Task: estimate the rev-vdW-DF2 result for the reaction Co(NO)* → Co* + NO* on Si-terminated CoSi2(111) precovered with 2.7 Co per nm² (cell cross-section 1.12 nm^2) (remark: the program warned about an electronic state).
Answer: Co-N bond length in the transition state (breaking bond) 2.42 Å, ν‡ (magnitude of the imaginary frequency, fixed slab) 117 cm^-1, q$_{ads}$(TS), net Bader charge -0.92 e and zero-point vibrational energy correction to the forward reaction barrier -0.07 eV